DFT results

| Compound | Space group | System | Functional | Remark | Result |
|---|---|---|---|---|---|
| PbSbO2I | - | (110) film, about 11 Å thick (on the ordered crystal's own axes), with Br for the outermost I | HISS | - | ionization potential 6.73 eV |
| BaCaAu2 | Fm-3m | (110) surface, 10.7 Å film | HSE06 | doubtful | average DOS within approximately ±0.2 eV of the Fermi level 0.444 states/eV per atom |